| formula | case | theory | remark | change in germanium 2p binding energy from its perfect-crystal value [eV] |
|---|---|---|---|---|
| germanium | defect pair of S on a lattice site and interstitial F, at the measured lattice, charge +1, atom: Ge with 1 F at 1.90 Å and 3 Ge at 2.46 Å, 1.9 Å from the defect | HSE06 ΔSCF on r2SCAN geometries | such values missed their lab check; one k-point can split like atoms by about 0.3 eV | 0.71 |